DFT results

compound & case & functional & remark & result \\
\hline
a Ga vacancy near the interface of pseudomorphic Al0.5Ga0.5N on GaN(0001) & 1.6 Å into the Al0.5Ga0.5N from interface 1, the Ga face, (0001), of GaN against Al0.5Ga0.5N, at a site bonded to 4 N, Fermi level at the VBM of GaN, against α-Ga & HSE06 hybrid DFT & one site in one model; a broken-symmetry spin state; a hybrid's energy for a metal is a doubtful reference; not checked against measurements & E$_{form}$(q = +1) 7.14 eV \\
near-interface V_Ga, fully strained (pseudomorphic) In$_{0.5}$Ga$_{0.5}$As on InP(001) & 5.2 Å into the In0.5Ga0.5As from interface 1, at a site bonded to 4 As, Fermi level at the VBM of In0.5Ga0.5As, against α-Ga & r2SCAN meta-GGA & one site in one model; the defect moves or rebonds away from this site; not converged with the cell's size; not checked against measurements & E$_{form}$(q = +1) 2.81 eV \\
Zn on Hf's site near the interface of amorphous HfO2 on amorphous InGaZn4O7 & 1.7 Å into the amorphous HfO2 from interface 1, at a site bonded to 7 O, Fermi level at the VBM of amorphous InGaZn4O7, against hcp Zn and hcp Hf & r2SCAN meta-GGA & one site in one model; includes a wider rearrangement of the stack; not checked against measurements & E$_{form}$(q = -1) 9.93 eV \\
HCO on ethylbenzene-modified Ru(10$\bar{1}$5) (1.8 ethylbenzene molecules nm⁻²) & 1.69 nm² cell, PhEt: ethylbenzene & r²SCAN+rVV10//rev-vdW-DF2 & the same calculation in rev-vdW-DF2 missed its lab check on clean surfaces & E$_{f}$ [CH$_{4}$(g)/H$_{2}$O(g)/H$_{2}$(g) reference] 0.94 eV \\
CH$_{2}$OH adsorbed on the Al/Cu-terminated (101) surface of θ-CuAl$_{2}$ & - & optB88-vdW//rev-vdW-DF2 & the same calculation in rev-vdW-DF2 missed its lab check & E$_{f}$ [CH$_{4}$(g)/H$_{2}$O(g)/H$_{2}$(g) reference] 0.93 eV \\
atomic H adsorbed on Rh(211) precovered with 11.2 H per nm² & 1.78 nm² cell & rev-vdW-DF2 & this method missed its lab check on clean surfaces & formation energy with H$_{2}$(g) as the reference state -0.44 eV \\
HfNF$_{2}$ adsorbed on the Hf/N-terminated HfN(100) surface & - & RPBE//rev-vdW-DF2 & the same calculation in rev-vdW-DF2 missed its lab check & formation energy relative to Hf(s), HF(g), NH$_{3}$(g) and H$_{2}$(g) -4.26 eV \\
AlHI adsorbed on the ZrAl$_{3}$(110) surface, D0₂₃ structure, Al-terminated & - & rev-vdW-DF2 & this method missed its lab check & ΔE$_{f}$ vs. Al(s) and HI(g) -1.90 eV \\
AlH(N(CH$_{3}$)$_{2}$) adsorbate on the Al-terminated (10$\bar{1}$1) surface of Ni$_{2}$Al$_{3}$ & - & rev-vdW-DF2 & this method missed its lab check & formation energy relative to Al(s), CH$_{4}$(g), NH$_{3}$(g) and H$_{2}$(g) 0.25 eV \\
SiH2CH3 adsorbed on Si-terminated PtSi(011) (axes b < a < c) precovered with 4.4 PF3 per nm² & slab cell with a surface area of 1.58 nm² & r²SCAN+rVV10//rev-vdW-DF2 & the same calculation in rev-vdW-DF2 missed its lab check on clean surfaces; the layer rearranges into a lower form than its reference; the search may have missed a lower arrangement of the layer & E$_{f}$ [CH$_{4}$(g)/SiH$_{4}$(g)/H$_{2}$(g) reference] -0.10 eV; ΔΔE_ads vs. clean surface (positive = weaker binding) 0.82 eV \\
SiHOC(CF$_{3}$)(CHC(CF$_{3}$)(O)) adsorbate on Ir(100) & - & rev-vdW-DF2 & this method missed its lab check & ΔE$_{form}$ against gas-phase H$_{2}$O, CH$_{4}$, SiH$_{4}$, HF and H$_{2}$ 5.53 eV \\
a Ga vacancy near the interface of pseudomorphic Al0.25Ga0.75N on GaN(0001) & 1.6 Å into the Al0.25Ga0.75N from interface 1, the Ga face, (0001), of GaN against Al0.25Ga0.75N, at a site bonded to 4 N, Fermi level at the VBM of GaN, against α-Ga & r2SCAN meta-GGA & one site in one model; the defect moves or rebonds away from this site; not checked against measurements & E$_{form}$(q = +3) 7.11 eV; E$_{form}$(q = +2) 7.50 eV \\
V_O near the SiO$_{2}$/relaxed Si$_{0.25}$Ge$_{0.75}$(001) interface & interface 1, 0.3 Å into a-SiO$_{2}$, site CN = 2 (Si), ε$_{F}$ at VBM of Si$_{0.25}$Ge$_{0.75}$, μ set by the O$_{2}$ molecule & HISS & one site in one model; not checked against measurements & E$_{form}$(q = 0) 4.99 eV \\
interstitial H near the interface of amorphous Al2O3 on ZnO(11-20) & 1.9 Å into the amorphous Al2O3 from interface 1, bonded to 1 O at charge +1, bonded to 1 Al at charge -1, Fermi level at the VBM of ZnO, against H2 molecules & HSE06 hybrid DFT & one site in one model; not checked against measurements & E$_{form}$(q = +1) -3.02 eV; E$_{form}$(q = 0) 2.43 eV; E$_{form}$(q = -1) 4.14 eV \\
C2H5 adsorbed on Mo(110) precovered with 2.3 acac per nm² & 1.75 nm² cell, acac: acetylacetonate & r²SCAN+rVV10//rev-vdW-DF2 & the same calculation in rev-vdW-DF2 missed its lab check on clean surfaces; the layer has a lower arrangement that the search missed & formation energy relative to CH$_{4}$(g) and H$_{2}$(g) 0.55 eV \\
interstitial O near the interface of ZrO$_{2}$/SiO$_{2}$ on Si(001) & 2.4 Å into the amorphous SiO2 from interface 3, the second interface of SiO2 with ZrO2, bonded to 2 Si at charge 0, bonded to 2 Si at charge -2, Fermi level at the VBM of Si, against O2 molecules & HISS & one site in one model; the defect moves or rebonds away from this site; not checked against measurements & E$_{form}$(q = 0) 0.92 eV \\